Simulation summary

Crystal	System	Functional	Remark	Result
cleavage of HCHO* into HCO* and H* on the (111) face of iridium predosed with 2.5 Me-amd per square nanometre	1.61 nm² cell, Me-amd: N,N'-dimethylacetamidinate	r2SCAN+rVV10//rev-vdW-DF2	not checked against measurements	reaction energy E_rxn, non-interacting separate adsorbates -0.68 eV
slab model of the orthorhombic Pbcn HfO2 (111) surface (free-standing, 5 cation layers)	Miller indices referred to a 4.9 × 5.7 × 5.2 Å cell, under -3% biaxial strain, clean surfaces	one-shot HSE06 on r2SCAN+rVV10 orbitals and geometries	this method missed its lab check; it may have no barrier to the lower form; only metastable; the k-mesh can miss a band edge	ionization energy from the bulk VBM at the surface with the higher vacuum level 8.77 eV; bulk-referenced ionization potential on the side with the lower vacuum level 8.03 eV